Computed values

AlIn2Ga3P6 in Cm by DFT-PBEsol => energy relative to the composition-weighted average of InGaP2 and AlGaP2 in their Cm forms 10.37 meV atom⁻¹, hole effective mass (harmonic mean over directions) 0.214 mₑ
ordered Rb0.5K0.5Cl in P4/mmm, #123 by DFT (LDA) => theoretical minimum direct band gap 4.915 eV
Si4C3Ge in Cm, (010) surface, 6.4 Å film by DFT-PBE => valence band maximum below the vacuum level 4.88 eV
CuAl in P4/mmm, #123, (110) surface, film thickness 6.2 Å by RPBE+D3 => theoretical energy band gap 0.00 eV [experiment: bulk CuAl (body-centered orthorhombic): band gap = 0 eV (metallic, no gap)]
Al2CoCu in P4/mmm, #123, (110) surface, film thickness 6.0 Å by SevenNet-0 (machine-learned potential) => surface formation energy 1.38 J m-2
W3MoS2Se6 in Cm, #8, neutral native Mo interstitial, 24-site supercell by DFT (LDA) => theoretical energy gap between occupied and unoccupied states 0.000 eV
In2GaAs2Sc3N8 in Pm, #6 by DFT-r2SCAN (remark: doubtful: the cell and its end members may not have kept one structure) => energy relative to the composition-weighted average of In2Ga3Sc3N8 and In2As3Sc3N8 in their Pm forms 80.02 meV atom⁻¹
Si4Ge3C in P-43m, #215 by DFT-PBE => K0 92 GPa
Ga2BSbAs2 in P3m1, #156 by DFT-r2SCAN => cell length a 3.904 Å, c 9.653 Å, volumetric mass density 5.497 g/cm^3, ⟨dNN⟩ 2.298 Å, smallest interatomic separation 2.084 Å
copper(II) bromide in C2/m, #12, Cu-site Al, 25% Al doping, -0.8% biaxial strain in the (001) plane by DFT-PBE (remark: doubtful: the average over energy may be far from the value at the Fermi level itself, and can even change the other way) => DOS within ~0.4 eV of EF 0.524 states/eV per atom
K4HgP2 in R-3m, #166, K-site Ba (9-fold site), 6.25% Ba doping, +0.8% biaxial strain in the (0001) plane by DFT-PBEsol (remark: doubtful: the moment doesn't fit the electron count, so bands are partly filled on this k-mesh) => total magnetization of the cell 0.750 μB, max. atomic spin moment ms 0.018 μB
Pb4SnSe5 in C2/m, Li substituting for Pb (site 1 of 2), 1 in 12 by r²SCAN+SOC (remark: doubtful: it includes the strain energy of another functional's geometry) => substitution energy -0.77 eV
Cs4PBr in R-3m, (11-20) surface, 12.5 Å film by DFT-r2SCAN (remark: doubtful: it includes the strain energy of another functional's geometry) => surface formation energy 0.14 J m-2
aluminum arsenide, (001) surface slab, thickness of about 8 Å, with substitution of the outermost Al by Ga by DFT (LDA) => DOS within ~0.2 eV of EF 0.454 states/eV per atom
Ta3WSi2 in C2, #5, Si-site As (next to 2 Si and 8 Ta), 25% As substitution by r²SCAN+SOC (remark: doubtful: the average over energy may be far from the value at the Fermi level itself, and can even change the other way) => DOS within ~0.4 eV of EF 0.560 states/eV per atom
ordered MoSe1.75Te0.25 in Pm, #6, neutral Se vacancy (site 5 of 7), 24-atom host supercell, chemical potentials taken from the elemental phases by vdW-DF-C09 (remark: doubtful: it includes the strain energy of another functional's geometry) => E_form 3.30 eV